First-principles data

PuS2O9 (P-1); r²SCAN+U; Pu spin moment magnitude (with SOC) 1.48 μB
Tl2InPuCl6 (P21/c); r²SCAN+U; Pu spin moment magnitude (with SOC) 4.55 μB; total spin magnetic moment with spin-orbit coupling 4.85 μB per formula unit
ScMnPt2 (P4/mmm); r2SCAN; Mn spin moment magnitude (with SOC) 4.00 μB
Ni5IrZn2 (P-1); r2SCAN; Ir spin moment magnitude (with SOC) 0.32 μB; total spin magnetic moment with spin-orbit coupling 2.91 μB per formula unit
Hf3Mn8In (P3m1); r2SCAN; Hf spin moment magnitude (with SOC) 0.22 μB
LiPbPuCl6 (P-31c); r²SCAN+U; Pu spin moment magnitude (with SOC) 4.56 μB; total spin magnetic moment with spin-orbit coupling 4.85 μB per formula unit
MnAu4Zn (C2/m); r2SCAN; Mn spin moment magnitude (with SOC) 4.14 μB
NiAg3Au12 (P4/mmm); r2SCAN; Ni spin moment magnitude (with SOC) 0.38 μB
LaCuTa2O7Br (P4/mmm); r²SCAN+U; Cu spin moment magnitude (with SOC) 0.64 μB
Fe5Ni6Ir (Immm); r2SCAN; Fe spin moment magnitude (with SOC) 3.01 μB; Ni spin moment magnitude (with SOC) 0.78 μB; Ir spin moment magnitude (with SOC) 0.68 μB; total spin magnetic moment with spin-orbit coupling 19.45 μB per formula unit
NaAu2O4 (I4_1/a); r2SCAN; O spin moment magnitude (with SOC) 0.16 μB; total spin magnetic moment with spin-orbit coupling 0.95 μB per formula unit
K4AgU3S8 (R-3m); r²SCAN+rVV10; U spin moment magnitude (with SOC) 2.02 μB; total spin magnetic moment with spin-orbit coupling 6.65 μB per formula unit
Tl3Pu2SnTe6 (C2/m); r²SCAN+rVV10; Pu spin moment magnitude (with SOC) 4.59 μB
MnGaCr2Te6 (R3); r²SCAN+rVV10; Mn spin moment magnitude (with SOC) 4.03 μB; Cr spin moment magnitude (with SOC) 3.26 μB; Te spin moment magnitude (with SOC) 0.15 μB; total spin magnetic moment with spin-orbit coupling 10.08 μB per formula unit
NaCrNpO6 (C2/c); r2SCAN; Cr spin moment magnitude (with SOC) 1.49 μB; Np spin moment magnitude (with SOC) 0.18 μB; total spin magnetic moment with spin-orbit coupling 1.95 μB per formula unit
NpIr2P2 (P4/nmm); r2SCAN; Np spin moment magnitude (with SOC) 3.34 μB
CaRuIrGa2 (P4/nmm); r2SCAN; Ru spin moment magnitude (with SOC) 1.03 μB; total spin magnetic moment with spin-orbit coupling 1.03 μB per formula unit
MnCuAu5 (P4/mmm); r2SCAN; Mn spin moment magnitude (with SOC) 4.39 μB
Na3PaNp2Se6 (C2/m); r²SCAN+rVV10; Pa spin moment magnitude (with SOC) 1.15 μB; Np spin moment magnitude (with SOC) 3.63 μB; total spin magnetic moment with spin-orbit coupling 9.67 μB per formula unit
Na2FeTeO6 (R3); r²SCAN+U; Fe spin moment magnitude (with SOC) 3.41 μB; total spin magnetic moment with spin-orbit coupling 4.00 μB per formula unit
Fe3Pt4Ga (Pmmm); r2SCAN; Fe spin moment magnitude (with SOC) 3.28 μB; total spin magnetic moment with spin-orbit coupling 10.76 μB per formula unit
Cr2ZrSbO8 (Cmmm); r²SCAN+U; Cr spin moment magnitude (with SOC) 2.21 μB; total spin magnetic moment with spin-orbit coupling 5.00 μB per formula unit
MoPt6Ag (P4/mmm); r2SCAN; Mo spin moment magnitude (with SOC) 0.19 μB
K3Bi3USe8 (R-3m); r²SCAN+rVV10; U spin moment magnitude (with SOC) 1.83 μB
Eu3SbO6 (R-3); r2SCAN; Eu spin moment magnitude (with SOC) 6.41 μB; total spin magnetic moment with spin-orbit coupling 19.93 μB per formula unit
Ca2PbOsO6 (R3); r2SCAN; Os spin moment magnitude (with SOC) 0.85 μB; total spin magnetic moment with spin-orbit coupling 1.89 μB per formula unit
PdGeTeO6 (P-31c); r2SCAN; Pd spin moment magnitude (with SOC) 1.36 μB
K3Ca2USe6 (C2/m); r²SCAN+rVV10; U spin moment magnitude (with SOC) 1.22 μB
Sr3GdSb3 (Cc); r²SCAN+rVV10; Gd spin moment magnitude (with SOC) 7.06 μB
FeCoIr6 (P4/mmm); r2SCAN; Fe spin moment magnitude (with SOC) 3.21 μB; Co spin moment magnitude (with SOC) 2.07 μB
CrIr5 (Cmmm); r2SCAN; Cr spin moment magnitude (with SOC) 2.30 μB; Ir spin moment magnitude (with SOC) 0.21 μB; total spin magnetic moment with spin-orbit coupling 1.31 μB per formula unit
RbNiUS4 (P2_1/m); r2SCAN; Ni spin moment magnitude (with SOC) 0.93 μB; U spin moment magnitude (with SOC) 1.42 μB